r2SCAN + Boltzmann transport run on D022 Al3Hf(112) with 16.4 O atoms per nm², deposited at random and annealed, mean of 2 samples, 116 Å² surface cell (remark: this method missed its lab check on pure metals) finished: diffuseness 1 - p of electron scattering (share of drift momentum lost, 0 if specular) = 0.869, added resistivity times thickness per surface of a thick film (averaged over current directions) = 23.04 μΩ cm nm, added resistivity times thickness per surface of a thick film (current along [11-1]) = 26.79 μΩ cm nm, added resistivity times thickness per surface of a thick film (current along [1-10]) = 19.27 μΩ cm nm
PBEsol on r2SCAN+rVV10 geometries run on freestanding anatase (I41/amd) TiO2 (001) slab with 3 cation layers, bare (remark: not checked against measurements) finished: surface energy (mean of both faces) = 1.10 J/m², magnitude of the difference between its faces' vacuum levels = 0.00 eV
r²SCAN run on a-InGaZnO (In:Ga:Zn = 3:1:2), Zn atom (bonded to 4 O; 3.58 Å from the defect) at an O vacancy holding one H (charge -1; as H on metal; the missing O was bonded to 3 In and 1 Zn; nearest metals Zn at 1.7 Å, In at 2.1 Å, In at 2.4 Å, In at 2.5 Å and In at 3.5 Å) (remark: such values missed their lab check; a learned potential made the glass; it may ionize in a larger cell; metals trap two of the electrons, and in HSE06 such forms are almost never as stable as charge +1) finished: quadrupole coupling C_Q of ⁶⁷Zn = -26.0 MHz, field-gradient asymmetry η = 0.62
PBEsol + Landauer transport run on Cl at the (310)[001] Σ5 STGB of bcc Mo, substituting for Mo, 3.19 solute atoms per nm² (remark: the same calculation in r2SCAN missed its lab check on pure metals' clean boundaries; may not be converged) finished: specific resistance added to the clean boundary's = 0.221 fΩ m², specific resistance = 0.859 fΩ m², mean electron reflection probability = 52.1 %, Landauer conductance per area = 0.6066 ×10¹⁵ S/m²
r2SCAN with semicore states run on a-InGaZnO (In:Ga:Zn = 2:1:1), Zn atom (bonded to 4 O at 1.91 to 2.02 Å), defect-free, quenched sample 2 (remark: such values missed their lab check; a learned potential made the glass) finished: quadrupole coupling C_Q of ⁶⁷Zn = -20.0 MHz
PBE0-D3(BJ)//ωB97X-D3(BJ) run on the gas-phase dissociative electron attachment e⁻ + VO(OMe)3 → V(OMe)3⁻ + O (remark: not checked against measurements) finished: thermochemical threshold energy at 0 K = 5.14 eV
PBEsol ΔSCF on r2SCAN geometries run on slab of orthorhombic Hf0.5Zr0.5O2 between the (001) faces of two tungsten electrodes, with a further 6.0 O atoms per square nanometre, Zr atom (bonded to 7 O at 2.04 to 2.33 Å; 3.1 Å into the orthorhombic Hf0.5Zr0.5O2 from the electrode's outer plane that the polarization points towards) in a stack (remark: atoms' shifts narrowly missed their lab check; one small model of the interface; the stack has a lower, rebuilt form; a final state screened by an electron from the metal, up to 1 eV under the poorly screened one; the oxide's binding energies are probably too high) finished: difference of the Zr 3d binding energy from that of gaseous ZrF4 (the solid's counted from the Fermi level, and the gas's from the vacuum level) = -9.31 eV
rev-vdW-DF2 run on fragmentation of adsorbed SiF3N(CH3)2 into N(CH3)2 and SiF3 adspecies on Si-terminated t-WSi2(112) (remark: not checked against measurements) finished: reaction energy (each species adsorbed separately) = -0.67 eV
ωB97X-D3(BJ) run on gaseous NbCl2⁺, triplet, cation of: niobium dichloride finished: zero-point energy = 0.066 eV
r2SCAN with HSE06 band edges run on ceria (cerium(IV) oxide), As substitutional on O (As_{O}) (remark: r2SCAN misplaces the host's 4f levels; an unsure finite-size correction; the host's gap may be too narrow; this method missed its lab check) finished: transition level above valence band (+7/+5) = 1.24 eV, transition level below conduction band (+7/+5) = 2.39 eV, transition level above valence band (+5/+3) = 2.42 eV, transition level below conduction band (+5/+3) = 1.21 eV
PBEsol ΔSCF on r2SCAN+rVV10 geometries run on clean α-Al2O3(0001) surface, surface Al atom (bonded to 3 O, and to C of the adsorbate; 0.6 Å above the adsorbate-free surface's top heavy atom) beside reacted GaEt3 (split into C4H10Ga (on Al and O) and C2H5 (on Al)), coverage 0.73 per nm² (remark: its lab check passed, but had no case like this; other products may be lower) finished: core-level Al 2p3/2 binding-energy shift (relative to the substrate's own line) = -0.91 eV
r2SCAN+rVV10 on rescaled rev-vdW-DF2 geometries run on Mo substituting for one Ru atom at a depth of 0.3 Å in Ru(10-11) (remark: the same calculation in rev-vdW-DF2 missed its lab check on pure metals) finished: substitution energy (Mo taken from solid Mo, Ru returned to solid Ru) = -0.10 eV, segregation energy (from the like site 4.4 Å deep, negative if this site is favored) = 0.15 eV
LAK run on HgKAs (P6_3/mmc, hexagonal), r2SCAN structure (remark: without dispersion, so weakly bound layers or chains may lie too far apart; its Fermi surface is small, so slight doping could change this greatly; it has a gap, or nearly one, in some functional, so may be no metal) finished: ballistic conductance per area (across the (0001) plane) = 0.00353 ×10¹⁵ S/m², ballistic conductance per area (across the (10-10) plane) = 0.0201 ×10¹⁵ S/m², ballistic conductance per area (across the (11-20) plane) = 0.0201 ×10¹⁵ S/m², ballistic conductance per area (across the (10-11) plane) = 0.0188 ×10¹⁵ S/m²
LAK on r2SCAN geometries run on a-InGaZnO (In:Ga:Zn = 2:1:2), O atom (bonded to 1 In and 3 Zn; 3.50 Å from the defect) at an O vacancy (charge 0; the missing O was bonded to 2 In and 2 Zn; nearest metals Zn at 1.6 Å, Zn at 1.7 Å, In at 1.9 Å, In at 2.6 Å and Ga at 3.4 Å) (remark: such values missed their lab check; a learned potential made the glass) finished: quadrupole coupling C_Q of ¹⁷O = -2.21 MHz
r2SCAN molecular dynamics run on F/W(110) at a coverage of 4.7 atoms/nm², recoil ejection of F from the surface, kick along the outward normal to the F atom, which has 2 F-W bonds to the surface and is outermost, 0.85 nm² cell at 0 K, one trajectory after a recoil of 5.708 eV (remark: may be off, as the trajectory didn't conserve energy well) finished: rise of the F (at 7.31 fs) = 0.54 Å, rise of the F (at 15.82 fs) = 1.07 Å, rise of the F (at 24.42 fs) = 1.51 Å, rise of the F (at 37.1 fs) = 2.04 Å, rise of the F (at 52.54 fs) = 2.57 Å, rise of the F (at 67.38 fs) = 3.01 Å
HSE06 on r2SCAN geometries run on amorphous InGaZnO4 of low density (5.24 g/cm³), O atom (bonded to 2 Ga and 1 Zn at 1.81 to 1.97 Å), defect-free, quenched sample 8 (remark: such values missed their lab check; a learned potential made the glass; the sign means little, as η is near 1) finished: quadrupole coupling C_Q of ¹⁷O = 4.51 MHz